Calculated properties

Crystal & Case & Theory & Remark & Reacting O-Si distance at the transition state [Å] & Reacting C-N distance at the transition state [Å] & Reacting Si-N distance at the transition state [Å] \\
\hline
amorphous Si3N4 with 4.3 NH2 and 4.3 NH per nm² & reaction Mo(CO)6 → MoC6O6(NH2)* (in which the surface's Si-N bond parts, with what it took from the surface in brackets) at a full inhibitor layer of butyltrihydroxysilane (bound by Si(nBu)(OH)3 + NH2* → SiC4H11O3* + NH3; 3.4 per nm²), less one molecule per cell,, 1.16 nm² cell & r2SCAN+rVV10 & one patch of a glass that a learned potential made; the reference layer relaxed to a lower form; the slab has a lower form & 1.84 & 1.41 & 2.29 \\